1. rhombohedral NaBO₂ (R3̄c, rhombohedral), metal: Na: r2SCAN reduction limit against Na 0.39 V, capacity for Na of the first step of reduction 233 mAh/g, oxidation limit against Na 3.02 V, capacity for Na of the first step of oxidation 204 mAh/g
2. monoclinic LiLa(CO₃)₂ (C2/c, monoclinic): HSE06 calculated least direct gap 7.03 eV
3. tetragonal YNi₂Ge₂ (I4/mmm, tetragonal), compare: unasked: PBE volume in PBE 16.29 Å³ per atom, formation energy in PBE -0.697 eV per atom
4. monoclinic RbCuCl₂F (C2/c, monoclinic): r2SCAN spin polarisation of a current along its best direction 0.0 %, largest altermagnetic splitting 0.00 eV, mean altermagnetic splitting 0.000 eV, lead of the best altermagnetic order over the best other -4.2 meV per magnetic atom